Simulation summary

Formula; Space group; Method; Result
Mn4Fe7RhSi4; P-43m; MS-PBEl; magnetic moment 0.8 μB/atom
PbMgS2; I-42d; PET-MAD-S 1.6 (machine-learned potential); volume 28 Å³/atom